Simulation summary

We ran rSCAN on ScMg2Se3F in P-6m2 (biaxially strained by +1.5% in the (0001) plane) and found that its cell volume per atom is 18.7 Å³ per atom. When NiAuAg6In4 in Cm (biaxially strained by -1% in the (010) plane) is calculated with DFT (r2SCAN), the a is 10.08 Å, the lattice constant b is 9.761 Å, the cell length c is 5.072 Å, the density ρ is 10.43 g/cm^3, the ⟨dNN⟩ is 2.830 Å and the min. In–1NN distance is 2.765 Å. When Sn2Si6C7Ge in P3m1 (biaxially strained by +0.8% in the (0001) plane) is calculated with PET-MAD-S 1.6 (machine-learned potential), the cell volume per atom is 12.9 Å³ per atom. When Sc4YN5 in I4/mmm is calculated with PET-OMAD-S (machine-learned potential), the arithmetic mean of the Voigt and Reuss shear moduli is 152.7 GPa, the Young's modulus (Voigt–Reuss–Hill average) is 361.8 GPa, the c11 is 398.3 GPa, the c12 is 89.65 GPa, the c13 is 85.15 GPa and the c33 is 404.3 GPa.